Calculated properties

crystal, case, functional, result
aqueous [GeF4]²⁻, "seesaw, singlet", B3LYP-D4/C-PCM with no outer waters, zero-point energy (ZPE) 13.6 kJ mol⁻¹; germanium coordination number (CN) 4
[AlF6]³⁻ anion in water, "octahedral, spin multiplicity 1", B3LYP-D4/C-PCM with no outer waters, zero-point energy (ZPE) 30.6 kJ mol⁻¹; harmonic wavenumber of the symmetric Al–ligand stretch 472 cm^-1; aluminum coordination number (CN) 6